Computed values

According to LDA on r²SCAN+rVV10 geometries, a freestanding ZrO₂ membrane with (001) faces and 6 cation layers, derived from the polar oIII polymorph (Pca2_1) (polar c axis, 1×2 supercell, 2 OH⁻ adsorbed on the positive surface and as many H⁺ on the negative, 1 Be substituting for Zr and 1 O vacancy, all per 53 Å² cell, dopants in the central layers) (remark: not checked against measurements; includes a rearrangement of a face) has an E_sol per Be (wurtzite BeO → monoclinic ZrO₂) of 1.673 eV per Be. According to LDA on r²SCAN+rVV10 geometries, a free-standing (-111) film of 6 cation layers cut from monoclinic (P21/c) Hf0.5Zr0.5O2 (Hf and Zr in alternate planes, bare, doped with 1 Be for Hf and 1 O vacancy per 44 Å² cell, dopants in the middle layers) (remark: not checked against measurements) has an E_sol per Be (wurtzite BeO → monoclinic HfO₂) of 3.215 eV per Be and an unsigned change in vacuum-level step relative to the undoped film of 0.32 eV.